First-principles data

Fe3Co4Sn [P4/mmm, No. 123], cell parameters taken from Fe3Co4Ge; PBEsol; nearest-neighbor distance averaged over all atoms: 2.407 angstrom; ⟨dNN⟩ (Sn site, 8-fold coordination): 2.495 angstrom
LaFeO3 [R-3c, No. 167], 90° spin spiral; PBEsol; nearest-neighbor distance averaged over all atoms: 2.033 angstrom
InSc3O6 [Cm, No. 8], cell parameters taken from InGa3O6; r2SCAN; nearest-neighbor distance averaged over all atoms: 2.019 angstrom; avg. 1NN shell distance (Sc site): 2.078 angstrom
In2Cu2Sn3 [I4/mmm, No. 139], cell parameters taken from In2Au2Sn3; r2SCAN; nearest-neighbor distance averaged over all atoms: 3.024 angstrom; ⟨dNN⟩ (Cu site, 12-fold coordination): 3.044 angstrom
SrHOCl [P6_3mc, No. 186], +2.25% biaxial (11-20) strain at constant perpendicular cell length; HSE06; nearest-neighbor distance averaged over all atoms: 1.841 angstrom; smallest first-neighbour distance of hydrogen: 0.967 angstrom; largest H–ligand distance in the first coordination shell: 0.967 angstrom
MgHgS2 [Cm], +2% biaxial strain in the (001) plane, other dimensions held; HSE06; nearest-neighbor distance averaged over all atoms: 2.509 angstrom; smallest first-neighbour distance of mercury: 2.589 angstrom; largest Hg–ligand distance in the first coordination shell: 2.604 angstrom
Hf3Br2Cl4 [P3m1, No. 156], -2.25% biaxial (0001) strain at constant perpendicular cell length; HSE06+D3; nearest-neighbor distance averaged over all atoms: 2.594 angstrom; smallest first-neighbour distance of bromine: 2.674 angstrom; largest Br–ligand distance in the first coordination shell: 2.675 angstrom
La2Ni4CoSi3 [P-4m2, No. 115], shear strain of +3.6% between the [100] and [001] directions; r2SCAN; nearest-neighbor distance averaged over all atoms: 2.488 angstrom; smallest first-neighbour distance of cobalt: 2.349 angstrom; largest Co–ligand distance in the first coordination shell: 2.392 angstrom
WO3 [P4/nmm, No. 129]; r2SCAN (remark: doubtful); nearest-neighbor distance averaged over all atoms: 1.829 angstrom; lattice parameter c: 3.949 angstrom; min. NN distance for W: 1.757 angstrom [experiment: a = 5.25, c = 3.915 Å (α (tetragonal), phase stable 720 to 900 C)]
NbS2, two-dimensional structure, uniaxial strain of +2% in the sheet plane, transverse to the shortest primitive vector, no Poisson relaxation; r2SCAN; nearest-neighbor distance averaged over all atoms: 2.482 angstrom; separation of the outermost nuclei along the surface normal: 3.007 angstrom; smallest first-neighbour distance of sulfur: 2.482 angstrom; largest S–ligand distance in the first coordination shell: 2.491 angstrom
PtSi [Pnma, No. 62], cell parameters taken from PuSi; PBEsol; nearest-neighbor distance averaged over all atoms: 2.386 angstrom; ⟨dNN⟩ (Pt site, 7-fold coordination): 2.934 angstrom
KTlBiH [P3m1, No. 156], cell parameters taken from KInBiH; r2SCAN; nearest-neighbor distance averaged over all atoms: 2.368 angstrom; avg. 1NN shell distance (Tl site): 1.881 angstrom
Mn2CuAu3 [Cmmm, No. 65], shear strain of +3.6% between the [001] and [100] directions; PBEsol; nearest-neighbor distance averaged over all atoms: 2.686 angstrom; smallest first-neighbour distance of copper: 2.686 angstrom; largest Cu–ligand distance in the first coordination shell: 2.879 angstrom
Zr2MoSi2 [P4/mbm, No. 127], shear strain of +5.4% between the [110] and [001] directions; r2SCAN; nearest-neighbor distance averaged over all atoms: 2.551 angstrom; smallest first-neighbour distance of silicon: 2.416 angstrom; largest Si–ligand distance in the first coordination shell: 2.856 angstrom
Sc2MoO6 [I-42m, No. 121], cell parameters taken from Lu2MoO6; HSE06; nearest-neighbor distance averaged over all atoms: 1.973 angstrom; ⟨dNN⟩ (Sc site, 6-fold coordination): 2.241 angstrom
SrLi2Pd [Cmcm, No. 63], cell parameters taken from SrMg2Pd; r2SCAN; nearest-neighbor distance averaged over all atoms: 2.861 angstrom; ⟨dNN⟩ (Li site, 6-fold coordination): 2.841 angstrom